Mg1 Pt9 Sb2 (P4/mmm, tetragonal) | r2SCAN meta-GGA | volume 16 Å³ per atom
KOsSbO6 (Imma) | r2SCAN meta-GGA | magnetisation 0.18 T | spin polarisation at Fermi level 100 %